Q: What does r²SCAN give for NiCu3 (space group Imm2, orthorhombic)?
A: The average Bader volume per Ni atom is 11.4 Å^3 and the average Bader volume per Cu atom is 11.1 Å^3.

Q: What does r²SCAN+U give for Rb2CrF6 (space group Fm-3m, cubic)?
A: The density of states effective mass for electrons is 20 m_0, the effective density of states in the conduction band at 300 K is 2.2e+21 per cm³, the energy separation to the next conduction band of the same spin is 2.81 eV, the ΔE from CBM to opposite-spin CBM is 1.47 eV, the hole mass is 48 m_0 and the valence-band density-of-states effective mass is 22 m_0.

Q: What does r²SCAN give for Mn4InSnC2 (space group P-6m2, hexagonal) (remark: metallic, and in good metals electrons carry most of the heat)?
A: The bulk-to-shear modulus ratio is 1.80, the longitudinal wave speed cL is 5.06 km s⁻¹, the shear sound velocity is 2.86 km s⁻¹, the vm is 3.18 km s⁻¹, the Debye temperature is 400 K and the minimum phonon thermal conductivity is 1.1 W/(m K).

Task: estimate the r²SCAN+rVV10 result for C4H10N16O8 (space group P-1, triclinic).
Answer: nitrogen 2p occupation number per atom 3.0 and band center ε_2p − E_VBM of occupied N states -5.55 eV

Q: What does HSE give for Ba2NiNpS5 (space group Cmc21, orthorhombic)?
A: The calculated band-gap energy is 1.99 eV.

Task: estimate the r²SCAN+rVV10 result for H2PoCl6 (space group C2/c, monoclinic).
Answer: average Bader volume per H atom 4.4 Å^3, average Bader volume per Po atom 19.1 Å^3 and average Bader volume per Cl atom 32.0 Å^3

Q: What does r²SCAN+rVV10 give for C10H10Cd2N4O10 (space group P21/c, monoclinic)?
A: The nitrogen 2p occupation number per atom is 3.7, the band center ε_2p − E_VBM of occupied N states is -5.04 eV, the hydrogen 1s occupation number per atom is 0.5 and the band center ε_1s − E_VBM of occupied H states is -7.21 eV.

Task: estimate the r²SCAN result for Ti2MnAl3 (space group P63/mmc).
Answer: Al–Al nearest-neighbor distance 2.53 angstrom, closest Mn–Al contact distance 2.54 angstrom and closest Ti–Al contact distance 2.92 angstrom